According to PBEsol, Mg3PBr3 (space group Pm) (fixed Mg3PCl3 cell) has an εs of 6.6. According to r2SCAN, InAl4N5 (space group I-4m2) has an εs of 9.0. According to PBEsol, Ba3Sr3As2PBr3 (space group Cm) (remark: doubtful) has an εs of 14.0. According to PBEsol, Sr2BiSbO6 (space group R-3) has an εs of 29.9.